When an O atom (bonded to 1 In and 3 Zn; 3.38 Å from the defect) at an O vacancy (charge +2; the missing O was bonded to 1 In, 1 Ga and 1 Zn; nearest metals Ga at 2.1 Å, In at 2.5 Å, Zn at 2.5 Å, In at 3.3 Å and Ga at 3.4 Å) in low-density a-InGaZnO4 model with ρ = 4.75 g·cm⁻³ is calculated with r2SCAN (remark: not checked against measurements; a learned potential made the glass; without the cell's charged background, about 0.2 eV higher per unit of positive charge; with the core hole its sign may differ), the initial-state O 1s binding energy relative to the average for oxygen in the defect-free film is -0.01 eV and the initial-state O 1s core-level binding energy shift relative to the same atom in the defect-free structure is 0.22 eV.